PBEsol ΔSCF on HSE06 geometries run on Al2O3 on Al0.25Ga0.75N(0001), Al atom (bonded to 3 N at 1.87 to 1.93 Å; 1.9 Å from the defect's centre; 3.5 Å into the Al0.25Ga0.75N from the interface at the Ga face (0001) of Al0.25Ga0.75N) at an N vacancy (charge 0; spin moment 1 μB; 4.0 Å into the Al0.25Ga0.75N from the interface at the Ga face (0001) of Al0.25Ga0.75N) in a stack (remark: atoms' shifts narrowly missed their lab check; one small model of the interface; the glass has partly ordered; includes a move of the unpaired electrons, which photoemission may not show; the frozen core made Al's shifts 12% off in test molecules) finished: final-state contribution to the Al 2p core-level shift relative to the same atom without the defect = -0.59 eV